Calculated properties

| compound | symmetry | system | method | remark | result |
|---|---|---|---|---|---|
| amorphous GaZnO_x (Ga/Zn = 1/1) | - | O atom (bonded to 2 Ga and 2 Zn at 1.90 to 2.06 Å), undefected host, quenched structure no. 5 | r²SCAN with semicore states | such values missed their lab check; a learned potential made the glass | ¹⁷O QCC (C_Q) -2.43 MHz |
| acetylacetonate loss Rh(acac)(CO)₂* → Rh(CO)₂* + acac* over Rh(111) carrying a preadsorbed Zn layer of 15.9 per nm² | - | 1.57 nm² cell, acac: acetylacetonate | RPBE//rev-vdW-DF2 | the saddle is mainly another motion than the bond's breaking | transition-state level on the energy profile, with the gas-phase reactant as zero 1.06 eV |
| amorphous InGaZnO4 of low density (4.75 g/cm³) | - | O atom (neighbours In at 2.08 Å (which has 5 O), In at 2.08 Å (5 O), In at 2.12 Å (5 O)), defect-free, quenched sample 7, 1 eV broadening, energy scale calibrated to ZnO's measured peak | LAK with a full core hole on r²SCAN geometries | not checked against measurements; a learned potential made the glass | σ_peak (O K-edge absorption, 1st of 3 peaks) 1.35 Mb; σ_peak (O K-edge, 2nd of 3 peaks) 0.67 Mb; O K-edge NEXAFS cross section at the 3rd of 3 maxima 0.47 Mb |
| hydroxylated alpha-phase Al₂O₃ (0001) with 15.3 × 10¹⁴ bridging OH groups per cm² | - | surface O atom (bonded to 2 Al, and to Co of the adsorbate; accepting an H bond from O; 0.1 Å below the adsorbate-free surface's top heavy atom) beside the adsorbed product of the step O-H* + CoCp(CO)2 → O-Co(CO)2* + CpH, coverage 0.73 × 10¹⁴ cm⁻² | r²SCAN ΔSCF on r²SCAN+rVV10 geometries | its lab check passed, but had no case like this; the product may have lower forms | binding energy Eb of the oxygen 1s level with respect to the vacuum level of the surface without adsorbates (calibrated to one measured line) 533.65 eV; O 1s binding energy shift relative to the substrate peak -0.59 eV; initial-state contribution to the O 1s core-level shift relative to the substrate peak -0.23 eV; O 1s core-level shift from the substrate line (final-state part only) -0.36 eV |
| gaseous ScI2 | - | name: scandium diiodide | binary-encounter-Bethe (BEB) theory on Hartree-Fock orbitals with an ωB97M-V threshold | not checked against measurements; its ionization threshold is unsure | total electron ionization cross section at 8 eV 0.0263 Å²; total electron ionization cross section at 10 eV 0.163 Å²; total electron ionization cross section at 12 eV 2.19 Å²; total electron ionization cross section at 15 eV 5.44 Å²; total electron ionization cross section at 20 eV 9.23 Å²; total electron ionization cross section at 30 eV 13.0 Å² |
| amorphous In-Ga-Zn-O (In:Ga:Zn = 1:4:1) | - | Ga atom (neighbours O at 1.82, 1.86 and 1.95 Å; nearest metal Zn at 2.62 Å; 3.17 Å from the defect) with the most spin in its sphere at an O vacancy holding one H (charge 0; as H on metal; the missing O was bonded to 1 In, 1 Ga and 1 Zn; nearest metals Zn at 2.3 Å, Ga at 2.4 Å, In at 2.6 Å, Ga at 2.9 Å and Zn at 3.1 Å) | LAK on r²SCAN geometries | a learned potential made the glass; this form is never the stable one in HSE06 | site-projected s spin magnetisation (PAW sphere) 0.123 electrons; atomic p spin population (PAW sphere) 0.102 electrons; on-site d spin population (PAW sphere) 0.009 electrons |
| protolysis of CpIn by CH₃SH in the gas phase, giving In(CH₃S) and cyclopentadiene | - | - | ωB97M-V//ωB97X-D3(BJ) | this method missed its lab check on activation energies | 298 K activation enthalpy for the singlet channel measured from the separated-reactant asymptote 69.2 kJ/mol |
| transition state for the gas-phase ligand-exchange reaction RuHF₄ + AlH₃ → RuH₂F₃ + AlH₂F | - | quartet surface | ωB97X-V | - | breaking Ru–F bond length 2.36 Å; order of the breaking ruthenium-fluorine bond from Mayer analysis 0.25; breaking Al–H bond length 1.87 Å; order of the breaking aluminum-hydrogen bond from Mayer analysis 0.28; incipient Ru–H bond distance 1.75 Å; BO_Mayer(Ru–H) of the forming bond 0.65 |
| metal-ferroelectric-metal stack of (001)-oriented P4mm PbZr₀.₅Ti₀.₅O₃ and Ni(001) electrodes at zero bias | - | 16 cation planes thick, ending in (Zr,Ti)O2 below and PbO above, ordered alloy, fcc Ni strained to fit the film, single domain, polarized away from the top interface, at the interface that the polarization points toward | r²SCAN+rVV10 | not checked against measurements; an interface reacted | areal number density of film Ti to electrode Ni contacts 12.6 per nm²; smallest interatomic separation between film-side Ti and electrode-side Ni 2.59 Å; mean contact distance between the film's titanium and the electrode's nickel atoms 2.59 Å |
| Ga_W substitutional defect in amorphous W₃₆Si₁₄N₅₀ | - | site-averaged | r2SCAN | a learned potential made the glass | QB(Ga) 0.99 e; Ga Bader volume 11.7 Å3; magnetic moment on Ga 0 μ_B; dNN of Ga 1.98 Å |
| F on Te's site in free-standing monolayer GaTe | - | - | HSE06 | not checked against measurements | E_f(q = 0), F₂ gas and solid Te references -1.09 eV |
| m-ZrO₂ | - | Sr incorporated on the Zr sublattice adjacent to Cl incorporated on the O sublattice, charge -2, spin 1/2, on the O site with 3 Zr at a mean 2.09 Å, about C1 symmetry, nucleus: Zr with 7 O at 2.06 to 2.30 Å, 3.09 Å from the atom with the most spin | r²SCAN on HSE06 geometries | hardly checked against measurements for such a metal; much of the isotropic part may be the PAW potential's error; the isotropic part is numerically unsure by about 3 MHz; the orbital term is left out, and may be large; the isotropic part lacks core polarization; in a test radical the isotropic part was over 25% off the all-electron value | isotropic ⁹¹Zr HFCC 29.0 MHz |
| gas-phase ligand exchange between SiH(CH₃)₃ and SiH₃N(CH₃)₂ to give SiH(CH₃)₂(N(CH₃)₂) and SiH₃CH₃ | - | - | PBE0-D3(BJ)//ωB97X-D3(BJ) | not checked against measurements | heat of reaction ΔH at 298 K -6.0 kJ/mol |
| GaAs | - | H in an interstitial position adjacent to Cu incorporated on the Ga sublattice, charge -1, atom: As with 1 H at 1.54 Å and 3 Ga at 2.45 Å, 1.5 Å from the defect | r2SCAN | - | As Bader charge q (ground state) -0.28 e; Bader charge difference Δq of As (defective minus pristine crystal) 0.39 e |
| the reaction Si3H8* → SiH3SiH2SiH2* + H* on Si-terminated CoSi2(111) precovered with 0.7 iPr-dad per nm² | - | 1.49 nm² cell, iPr-dad: 1,4-diisopropyl-1,4-diazabutadiene | harmonic transition-state theory on optB88-vdW//rev-vdW-DF2 | the same calculation in rev-vdW-DF2 missed its lab check on clean surfaces' barriers | base-10 logarithm of the forward reaction rate constant in s⁻¹ at 200 °C 6.7; base-10 logarithm of the forward reaction rate constant in s⁻¹ at 300 °C 7.8; base-10 logarithm of the forward reaction rate constant in s⁻¹ at 400 °C 8.5; log10 γ (reaction probability per gas-phase collision with the surface, no blocking by the layer, 300 °C) -1.9 |
| amorphous In-Ga-Zn-O (In:Ga:Zn = 2:1:2) | - | In atom (bonded to 6 O; 2.57 Å from the defect) at interstitial H (charge -1; as a hydroxyl; nearest metals In at 2.6 Å, In at 2.6 Å, Zn at 2.8 Å, In at 2.9 Å and Zn at 3.1 Å) | LAK on r²SCAN geometries | such values missed their lab check, which had only other elements; a learned potential made the glass; it may ionize in a larger cell; metals trap two of the electrons, and in HSE06 such forms are almost never as stable as charge +1 | ¹¹⁵In quadrupolar coupling constant C_Q -194 MHz |
| amorphous In-Ga-Zn-O (In:Ga:Zn = 3:2:1) | - | H atom (of a hydroxyl; nearest O at 0.974 and 1.90 Å; its O has Ga at 1.96 Å (which has 5 O), In at 2.21 Å (5 O), In at 2.46 Å (6 O)) at an O vacancy holding two H (charge +2; as one H on metal and a hydroxyl; the missing O was bonded to 2 In and 2 Ga; nearest metals Ga at 1.7 Å, In at 2.3 Å, In at 2.4 Å, Ga at 2.6 Å and In at 3.5 Å) | HSE06 on r²SCAN geometries | such values missed their lab check, which had only other elements; a learned potential made the glass | ²H quadrupole coupling constant C_Q 0.268 MHz; EFG asymmetry parameter η 0.09 |
| A-La₂O₃ | - | F incorporated on the O sublattice adjacent to Al incorporated on the La sublattice, charge +1, at a 6-fold site of O, Cs symmetry, local vibrational mode: the 4th highest of 4, mainly a stretch of O-Al | r2SCAN | its lab check passed, but had no case like this | harmonic vibrational frequency 610 cm-1 |
| monoclinic HfO2(010) between TiN(001) electrodes | - | Ti atom (bonded to 4 N at 2.00 to 2.09 Å, 1 F at 2.27 Å and 1 O at 2.29 Å; bonded to the added F; in the electrode's outer plane) at F on N's site (in the electrode's outer plane) in a stack | PBEsol ΔSCF on r²SCAN geometries | atoms' shifts narrowly missed their lab check; one small model of the interface; the stack has a lower, rebuilt form | Ti 2p3/2 BE (vs. EF, calibrated to one measured line) 455.32 eV; Ti 2p core-level shift relative to the mean binding energy inside the defect-free electrode -0.20 eV; initial-state term of the Ti 2p XPS chemical shift, measured from the mean peak position within the electrode of the model without the defect -0.11 eV; total minus initial-state Ti 2p core-level shift, both measured from the mean line inside the electrode in the defect-free model -0.09 eV |
| adsorbate-free AlN(10-10) | - | band of the antisymmetric N-C stretch of CH3 bonded to N (one mode per cell) at the reacting site after the step SiMe3(NMe2) → SiMe3* + NMe2*, in-plane cell area of 0.9 nm² | r²SCAN+rVV10 | the product may have lower forms | mean bond length ⟨r⟩ of the stretching bonds 1.446 Å; Cartesian IFC between the bonded atoms in the bond direction 20.6 eV/Å² |
| rearranged form of amorphous SiO2 with F | - | one impact of a neutral 5 eV Cl atom, incident along the normal, on a line that passes 0.56 Å from F 1.4 Å below the top and 0.92 Å from Si 2.3 Å below the top, slab at 0 K, depths below the host's highest atom, negative above it | r²SCAN molecular dynamics | the total energy wasn't well conserved; one trajectory, not a mean; a learned potential made the glass | increase in potential energy at t = 1.3 fs -0.05 eV; increase in potential energy at t = 13.3 fs -0.05 eV; increase in potential energy at t = 25.5 fs 0.66 eV; increase in potential energy at t = 36.1 fs 2.13 eV; increase in potential energy at t = 44.8 fs 1.51 eV; increase in potential energy at t = 82.2 fs 2.72 eV |
| aqueous oxidation of the Si-Si bond of Si(NH2)3-SiH3 (a cluster model of silicon-rich nitride) by H2O2 | - | microsolvated by 3 additional H2O, c(etchant) = 1 mol/L, oxidation in multiple steps | ωB97M-V/C-PCM//B3LYP-D4 | this method missed its lab check; the change with temperature is unreliable | log10 of the Eyring rate constant per bond (s⁻¹) at 80 °C and 1 M etchant 3.5 |
| SiO₂ on strained Si₀.₅Ge₀.₅(001) lattice-matched in plane to Si | - | O atom (bonded to 2 Si at 1.62 to 1.64 Å with an angle of 132°; 3.1 Å from the defect's centre; 2.9 Å into the amorphous SiO2 from the interface) at an O vacancy (charge 0; 0.2 Å into the Si0.5Ge0.5 from the interface) in a stack | r²SCAN ΔSCF on HSE06 geometries | atoms' shifts narrowly missed their lab check; one small model of the interface; the alloy is an ordered stand-in | O 1s chemical shift from the average binding energy in the bulk-like region of the amorphous SiO₂ in the absence of the defect -0.16 eV |
| 4H-SiC | P6₃mc | F in an interstitial position adjacent to S incorporated on the C sublattice, 4H polytype, charge 0, spin 1/2, on the hexagonal site of C, about Cs symmetry, nucleus: Si with 4 C at 1.87 to 1.89 Å, 3.12 Å from the atom with the most spin, mean of 2 alike | r²SCAN on HSE06 geometries | probably depends on the cell's size | Voronoi atomic spin population ρ 0.016 electrons |